amorphous HfO$_2$ bearing 6.7 OH groups per square nanometer, surface Hf atom (bonded to 6 O, and to N of the adsorbate; 3.0 Å below the adsorbate-free surface's top heavy atom) beside the adsorbed product of the step O-Hf(NMe2)3* + H2O → O-Hf(NMe2)2(OH)* + HNMe2 (earlier: Hf(NMe2)4 binds at O-H and loses NMe2 as HNMe2), θ = 0.84 nm⁻² / PBEsol ΔSCF on r²SCAN+rVV10 geometries (remark: its lab check passed, but had no case like this; one small patch, and a learned potential made the glass; the product may have lower forms; less sure for a transition metal in a compound) / XPS chemical shift of Hf 4f7/2 from the substrate component: 0.42 eV